DFT results

- monoclinic HfO2 in P21/c, C on O's site next to Lu on Hf's site, charge 0, spin 1/2, on the O site with 3 Hf at a mean 2.08 Å, about C1 symmetry, nucleus: Hf with 7 O at 2.04 to 2.24 Å, 3.14 Å from the atom with the most spin: PBEsol on HSE06 geometries (remark: the isotropic part lacks core polarization) isotropic ¹⁷⁷Hf hyperfine coupling a 27.6 MHz, axial ¹⁷⁷Hf hyperfine coupling b (A∥ = a + 2b) 1.95 MHz
- HNMe2 adsorbed on α-quartz SiO2(0001) with 9.7 F per nm², coverage 0.70 per nm², intact: rev-vdW-DF2//r²SCAN+rVV10 (remark: not checked against measurements) adsorption energy (negative if bound) -0.82 eV
- hexagonal NbB2 in #191, vacancy-assisted Ir migration, on Nb's site, paired with a vacancy of Nb: r²SCAN (remark: this method missed its lab check; the ideal crystal is unstable in this method; an upper bound) activation energy of diffusion at a fixed vacancy concentration 4.29 eV
- hexagonal AlN in #186, (10-10) cleavage through a layer of substitutional Ca on Al sites, wurtzite structure, 1.62 Ca per nm² or 1 per 4 primitive cells of the plane, neutral cell, cut between atomic planes 1.79 Å apart, with Al and N outermost on both sides: r²SCAN rigid separation energy (at a rigid opening of 0.25 Å) 0.531 J/m², rigid separation energy (at a rigid opening of 0.45 Å) 1.302 J/m², rigid separation energy (at a rigid opening of 0.65 Å) 2.094 J/m², rigid separation energy (at a rigid opening of 0.9 Å) 2.967 J/m², rigid separation energy (at a rigid opening of 1.4 Å) 4.171 J/m², rigid separation energy (at a rigid opening of 2.2 Å) 5.010 J/m²
- aqueous cleavage of the Sn-O bond of Sn(OH)3-OGa(OH)2(H2O) (a cluster model of an oxide of In, Ga, Zn or Sn, such as IGZO or ITO) by water, 3 further explicit waters, in pure water, hydrolysis: ωB97M-V/C-PCM//B3LYP-D4 (remark: this method missed its lab check; the change with temperature is unreliable; the metal has fewer neighbors than in many solids, so may react far more easily than its film; the metal may hold too few waters; ωB97M-V's barriers on metals are below measured ones; forms with a further bridge, which can be much lower, were left out) log10 of the Eyring rate per bond in s⁻¹ (80 °C, in pure water) 5.1, log10 of the Eyring rate per bond in s⁻¹ (160 °C, in pure water) 6.5
- a 2-atom Al cluster on monolayer 1T-HfS2, lowest flat-lying form: r²SCAN+rVV10 shortest Al-Al distance within the cluster 3.41 Å, shortest distance to a surface S atom 2.58 Å, net Bader charge on the cluster 1.88 e, net Hirshfeld spin moment on the cluster 0.0 μB, adhesion energy against the free cluster frozen in this shape (positive if bound) 3.40 eV
- β-Ga2O3 in #12, V_O-N_O complex, on the O site with 4 Ga neighbours at a mean 2.01 Å and the O site with 4 Ga neighbours at a mean 2.01 Å, net spin 1 μB at charge +2 and 0 μB at charge +1, in a metastable form at charge +2: HISS (remark: such values missed their lab check) emission width at 0 K (electron capture at charge +2) 0.57 eV
- reaction N2H4* → 2 NH2* on Ru(0001) precovered with 3.1 Me-amd per nm², 1.59 nm² cell, Me-amd: N,N'-dimethylacetamidinate: harmonic transition-state theory on rev-vdW-DF2 (remark: this method missed its lab check on clean surfaces' barriers; any barrier to entering the layer is left out) log10 of the reaction probability per collision from the gas (300 °C, if the layer doesn't block it) -2.8
- initially bare Si(111), with adatoms and rest atoms (2×2), after adsorbing 0.7 HF per nm², 1.53 nm² cell: RPBE//r²SCAN+rVV10 (remark: a rebuilt layer, which a real surface needn't reach; r2SCAN+rVV10 missed its lab check on level shifts) shift of the vacuum level from the unmodified surface (against the potential deep in the slab) 0.07 eV
- Pca2₁ ZrO2, (011) film at +3% biaxial strain, lowest unconstrained path found for polarization reversal in 32 formula units: GGA-PBEsol (remark: not checked against measurements; the path passes a structure below both polar states) switching barrier 18.1 meV per formula unit
- the second transition state in the aqueous cleavage of the Si-O bond of Si(OH)2F-OH by acid hydrolysis with H3O⁺, 3 further explicit waters, etchant at 1 mol/L, associative path; at this point: H transfer: ωB97M-V/SMD//B3LYP-D4 Si-O Wiberg bond order (bond to the leaving group) 0.62, intrinsic atomic orbital charge on the central Si 1.95 e, intrinsic atomic orbital charge on the leaving O -0.80 e
- reaction Ni(iPr-amd)2(g) + 3/4 [AlH(CH3)2]2(g) → NiAl(s) + 1/2 Al(CH3)3(g) + 2 CH3CH(CH3)NC(CH3)NC(CH3)CH3(g) + H2(g) + 3/2 CH4(g), iPr-amd: N,N'-diisopropylacetamidinate: RPBE//rev-vdW-DF2 (remark: this method missed its lab check, putting depositions too far uphill) electronic reaction energy -1.84 eV, reaction free energy with each gas at 1 bar (200 °C) -4.45 eV, reaction free energy with each gas at 1 bar (300 °C) -4.94 eV, reaction free energy with each gas at 1 bar (400 °C) -5.42 eV
- the aqueous equilibrium [TiO(H2O)5]²⁺ + C3H6O3 ⇌ [Ti(C3H5O3)(OH)(H2O)3]²⁺ + 2 H2O, ligand, in any protonation state: L-lactate: PBE0-D3(BJ)/SMD//B3LYP-D4 with no outer waters (remark: not checked against measurements, and ωB97M-V/SMD's mean absolute error on binding constants is 9.3 log units) log10 of the equilibrium constant at 25 °C 1.0
- bare Cu2O(111) slab, etch step Br2(g) → 2 Br (each on 1 Cu), with the surface's Cu-Cu formed, and Cu-Cu and Cu-Cu parted (Br2 breaking its Br-Br bond), 1.24 nm² cell: r²SCAN+rVV10 (remark: the surface is metastable, as it has a lower form) zero-point correction to the reaction energy (from the separated reactants to the product) 0.03 eV
- amorphous Ga-Zn-O with Ga:Zn = 2:1, Ga atom (bonded to 5 O at 1.91 to 1.97 Å), defect-free, quenched sample 5: r²SCAN with semicore states (remark: such values missed their lab check; a learned potential made the glass) quadrupole coupling C_Q of ⁷¹Ga 14.8 MHz
- Pt(111) clean surface, reaction OMe* → H2C=O* + H* (ligand's decomposition on a metal; following MeOH → OMe* + H), 1.07 nm² cell: rev-vdW-DF2//r²SCAN+rVV10 (remark: not checked against measurements; its electronic state is in doubt) reaction energy -0.19 eV, reaction energy (to the product, at the best site found) -0.37 eV